First-principles data

Ta3B2 (P4/mbm); HSE06; elastic constant C33: 503.1 GPa; elastic constant C44: 226.9 GPa; Poisson's ratio from the Hill-averaged bulk and shear moduli: 0.201; longitudinal sound speed in the polycrystalline material: 6.086 km/s; transverse wave speed c_T in a polycrystalline solid: 3.724 km/s; Debye temperature from elastic constants: 526.8 K